Calculated properties

We ran LAK on r2SCAN geometries on an In atom (neighbours O at 2.07, 2.10, 2.11, 2.12 and 2.24 Å; nearest metal Ga at 2.84 Å; 5.09 Å from the defect) at an O vacancy (charge +1; the missing O was bonded to 1 In and 2 Ga; nearest metals In at 1.8 Å, Ga at 1.8 Å, Ga at 2.8 Å, Ga at 3.2 Å and Zn at 3.6 Å) in InGaZnO<sub>4</sub> in a low-density amorphous state at 4.75 g/cm³ (remark: not checked against measurements; a learned potential made the glass; the isotropic part lacks core polarization; this form is never the stable one in HSE06) and found that its isotropic ¹¹⁵In hyperfine coupling is 201 MHz, its principal ¹¹⁵In hyperfine value (smallest in size) is 195 MHz, its principal ¹¹⁵In hyperfine value (middle in size) is 195 MHz and its principal ¹¹⁵In hyperfine value (largest in size) is 214 MHz.